| compound | space group | system | method | remark | result | measured |
|---|---|---|---|---|---|---|
| rhombohedral Ta3MoS6 | R3 | - | PET-OMAD-S (machine-learned potential) | - | lowest optical phonon frequency at Γ (imaginary shown as negative) 106.6 cm^-1 | - |
| tetragonal Eu2STe | P4/mmm | - | HSEsol | - | magnetic moment 3.50 μB/atom | - |
| fcc aluminum | - | - | PBE | - | C44 35.64 GPa | C44 = 28.21 GPa (cubic, single crystal) |
| trigonal NbWMo2S8 | P3m1 | (0001) in-plane biaxial strain of +1% | PBE+D3(BJ) | - | lattice parameter a 3.218 Å; c lattice constant 23.94 Å; crystal density 5.608 g/cm3; mean nearest-neighbour (NN) spacing 2.424 Å; minimum first-shell coordination distance d_min of W 2.420 Å; maximum first-shell W–neighbour separation r_max 2.420 Å | - |
| NiAs-type BaO | P63/mmc | - | MACE-MPA-0 (machine-learned potential) | - | V/N 21.6 A^3/atom | - |
| cotunnite (PbCl2) | Pnma | +4.5% biaxial strain in the (001) plane | GLLB-SC | doubtful | average electron effective mass 1.02 m_e | - |
| VReS2Te2 | P-6m2 | - | LDA | doubtful: it includes the strain energy of another functional's geometry | E_f -0.47 eV atom⁻¹ | - |
| PbSi3C4 | P-43m | - | r2SCAN | - | calculated energy gap 2.38 eV | - |
| MnP-type platinum silicide | - | (001) in-plane biaxial strain of -1% | PBE | - | calculated energy gap 0.00 eV | unstrained PtSi (B31, Pnma): band gap = 0 eV (a metal, no gap) |
| monoclinic InGaO3 | C2/m | +1.6% biaxial strain in the (001) plane | LDA | - | calculated energy gap 1.25 eV | unstrained InGaO3 (β-Ga2O3 type, C2/m): band gap = 3.3 eV (approximate) |
| simple cubic antimony | - | P21/m before relaxation | PBE | doubtful | mean density of states in a window of roughly ±0.4 eV centred on E_F 0.553 states/eV per atom | - |
| hexagonal FeSe (iron(II) selenide) | P63/mmc | lattice fixed to that of MnSe | PBE | - | lowest optical phonon frequency at Γ (imaginary shown as negative) 74.60 cm^-1 | - |